Calculated properties

r²SCAN gives an In atom (bonded to 4 O; to 5 O without the defect; 2.78 Å from the defect) at interstitial H (charge -1; as a hydroxyl; nearest metals Ga at 2.4 Å, In at 2.5 Å, In at 2.8 Å, In at 3.0 Å and In at 3.6 Å) in amorphous oxide with a metal composition of In:Ga:Zn = 3:2:1 (remark: not checked against measurements; a learned potential made the glass; it may ionize in a larger cell; metals trap two of the electrons, and in HSE06 such forms are almost never as stable as charge +1; without the cell's charged background, about 0.2 eV higher per unit of positive charge; with the core hole its sign may differ) an initial-state In 1s core-level shift (CLS) from the mean In binding energy in the defect-free film of 0.32 eV and an initial-state indium 1s core-electron binding energy minus that of the same atom without the defect of 0.14 eV.

r²SCAN gives an In atom (bonded to 5 O; 3.24 Å from the defect) at an O vacancy holding two H (charge 0; as two H on metals; the missing O was bonded to 3 In; nearest metals In at 2.1 Å, In at 2.2 Å, In at 2.2 Å, In at 3.0 Å and In at 3.4 Å) in amorphous oxide with a metal composition of In:Ga:Zn = 4:1:1 (remark: not checked against measurements; a learned potential made the glass; with the core hole its sign may differ) an initial-state In 1s core-level shift (CLS) from the mean In binding energy in the defect-free film of 0.28 eV and an initial-state indium 1s core-electron binding energy minus that of the same atom without the defect of -0.05 eV.

r²SCAN gives an In atom (bonded to 6 O; 2.88 Å from the defect) at interstitial H (charge +1; as a hydroxyl; nearest metals Zn at 2.4 Å, Zn at 2.6 Å, In at 2.7 Å, In at 2.9 Å and In at 2.9 Å) in a-InZnO (In:Zn = 2:1) (remark: not checked against measurements; a learned potential made the glass; without the cell's charged background, about 0.2 eV higher per unit of positive charge; with the core hole its sign may differ) an initial-state In 1s core-level shift (CLS) from the mean In binding energy in the defect-free film of 0.52 eV and an initial-state indium 1s core-electron binding energy minus that of the same atom without the defect of 0.34 eV.

r²SCAN predicts that an In atom (neighbours O at 2.10, 2.20, 2.20, 2.20 and 2.39 Å; H at 1.89 Å; nearest metal In at 3.04 Å; 1.89 Å from the defect) at an O vacancy holding one H (charge +1; as H on metal; the missing O was bonded to 3 In and 1 Ga; nearest metals In at 2.1 Å, In at 2.1 Å, Ga at 2.4 Å, In at 2.6 Å and In at 3.6 Å) in a-InGaO (In:Ga = 3:1) (remark: not checked against measurements; a learned potential made the glass; without the cell's charged background, about 0.2 eV higher per unit of positive charge; with the core hole its sign may differ) has an initial-state In 1s core-level shift (CLS) from the mean In binding energy in the defect-free film of 0.50 eV and an initial-state indium 1s core-electron binding energy minus that of the same atom without the defect of 0.22 eV.

r²SCAN predicts that an In atom (bonded to 5 O and 1 H; to 6 O without the defect; 2.26 Å from the defect) at an O vacancy holding one H (charge +1; as H on metal; the missing O was bonded to 3 In and 1 Ga; nearest metals Ga at 1.9 Å, In at 2.3 Å, In at 2.6 Å, In at 2.7 Å and Ga at 3.6 Å) in a-InGaO (In:Ga = 1:1) (remark: not checked against measurements; a learned potential made the glass; without the cell's charged background, about 0.2 eV higher per unit of positive charge; with the core hole its sign may differ) has an initial-state In 1s core-level shift (CLS) from the mean In binding energy in the defect-free film of 0.26 eV and an initial-state indium 1s core-electron binding energy minus that of the same atom without the defect of 0.50 eV.

r²SCAN gives an In atom (bonded to 5 O; to 6 O without the defect; 2.14 Å from the defect) at an O vacancy (charge +2; the missing O was bonded to 4 In; nearest metals In at 2.1 Å, In at 2.1 Å, In at 2.6 Å, In at 3.0 Å and In at 3.5 Å) in a-In₂O₃ (remark: not checked against measurements; a learned potential made the glass; without the cell's charged background, about 0.2 eV higher per unit of positive charge; with the core hole its sign may differ) an initial-state In 1s core-level shift (CLS) from the mean In binding energy in the defect-free film of 0.45 eV and an initial-state indium 1s core-electron binding energy minus that of the same atom without the defect of 0.16 eV.

r²SCAN predicts that an In atom (bonded to 5 O; 3.59 Å from the defect) at an O vacancy holding two H (charge 0; as two H on metals; the missing O was bonded to 1 In and 3 Zn; nearest metals Zn at 1.9 Å, Zn at 2.0 Å, In at 2.1 Å, Zn at 2.7 Å and Zn at 2.9 Å) in a-InZnO (In:Zn = 1:2) (remark: not checked against measurements; a learned potential made the glass; with the core hole its sign may differ) has an initial-state In 1s core-level shift (CLS) from the mean In binding energy in the defect-free film of 0.23 eV and an initial-state indium 1s core-electron binding energy minus that of the same atom without the defect of 0.15 eV.

r²SCAN gives an In atom (bonded to 5 O and 1 H; to 6 O without the defect; 1.90 Å from the defect) at interstitial H (charge -1; as H on metal; nearest metals Zn at 1.7 Å, In at 1.9 Å, In at 2.3 Å, In at 3.1 Å and In at 3.4 Å) in a-InZnO (In:Zn = 5:1) (remark: not checked against measurements; a learned potential made the glass; usually not the lowest form at this charge; without the cell's charged background, about 0.2 eV higher per unit of positive charge; with the core hole its sign may differ) an initial-state In 1s core-level shift (CLS) from the mean In binding energy in the defect-free film of -0.01 eV and an initial-state indium 1s core-electron binding energy minus that of the same atom without the defect of -0.19 eV.

r²SCAN gives an In atom (bonded to 6 O; 3.90 Å from the defect) at an O vacancy holding two H (charge 0; as two H on metals; the missing O was bonded to 2 In and 2 Zn; nearest metals In at 2.1 Å, Zn at 2.3 Å, In at 2.4 Å, Zn at 2.6 Å and Zn at 3.7 Å) in amorphous oxide with a metal composition of In:Ga:Zn = 5:1:3 (remark: not checked against measurements; a learned potential made the glass; with the core hole its sign may differ) an initial-state In 1s core-level shift (CLS) from the mean In binding energy in the defect-free film of -0.12 eV and an initial-state indium 1s core-electron binding energy minus that of the same atom without the defect of 0.09 eV.

r²SCAN gives an In atom (bonded to 5 O; 2.69 Å from the defect) at an O vacancy holding two H (charge +2; as one H on metal and a hydroxyl; the missing O was bonded to 4 In; nearest metals In at 2.1 Å, In at 2.2 Å, In at 2.5 Å, In at 2.6 Å and Ga at 3.6 Å) in a-InGaO (In:Ga = 2:1) (remark: not checked against measurements; a learned potential made the glass; without the cell's charged background, about 0.2 eV higher per unit of positive charge; with the core hole its sign may differ) an initial-state In 1s core-level shift (CLS) from the mean In binding energy in the defect-free film of -0.22 eV and an initial-state indium 1s core-electron binding energy minus that of the same atom without the defect of 0.17 eV.

r²SCAN gives an In atom (bonded to 5 O; 2.60 Å from the defect) at an O vacancy holding one H (charge -1; as H on metal; the missing O was bonded to 1 In, 1 Ga and 1 Zn; nearest metals Ga at 1.6 Å, In at 1.9 Å, Zn at 1.9 Å, Ga at 3.2 Å and In at 3.5 Å) in amorphous phase of InGaZnO₄ (3 K/ps quench) (remark: not checked against measurements; a learned potential made the glass; metals trap two of the electrons, and in HSE06 such forms are almost never as stable as charge +1; includes a lasting rearrangement of the glass; without the cell's charged background, about 0.2 eV higher per unit of positive charge; with the core hole its sign may differ) an initial-state In 1s core-level shift (CLS) from the mean In binding energy in the defect-free film of -0.37 eV and an initial-state indium 1s core-electron binding energy minus that of the same atom without the defect of 0.15 eV.

r²SCAN predicts that an In atom (with a share of the trapped electrons; neighbours O at 2.12, 2.14, 2.16 and 2.42 Å; nearest metal Ga at 2.80 Å; 2.63 Å from the defect) at interstitial H (charge -1; as a hydroxyl; nearest metals Zn at 2.4 Å, Zn at 2.5 Å, In at 2.6 Å, Ga at 2.9 Å and Ga at 3.3 Å) in amorphous oxide with a metal composition of In:Ga:Zn = 2:3:1 (remark: not checked against measurements; a learned potential made the glass; metals trap two of the electrons, and in HSE06 such forms are almost never as stable as charge +1; includes a lasting rearrangement of the glass; without the cell's charged background, about 0.2 eV higher per unit of positive charge; with the core hole its sign may differ) has an initial-state In 1s core-level shift (CLS) from the mean In binding energy in the defect-free film of 0.17 eV and an initial-state indium 1s core-electron binding energy minus that of the same atom without the defect of 0.01 eV.

r²SCAN gives an In atom (bonded to 6 O; 2.73 Å from the defect) at interstitial H (charge +1; as a hydroxyl; nearest metals In at 2.5 Å, In at 2.6 Å, In at 2.6 Å, In at 2.7 Å and In at 3.2 Å) in amorphous oxide with a metal composition of In:Ga:Zn = 10:1:1 (remark: not checked against measurements; a learned potential made the glass; without the cell's charged background, about 0.2 eV higher per unit of positive charge; with the core hole its sign may differ) an initial-state In 1s core-level shift (CLS) from the mean In binding energy in the defect-free film of -0.19 eV and an initial-state indium 1s core-electron binding energy minus that of the same atom without the defect of 0.25 eV.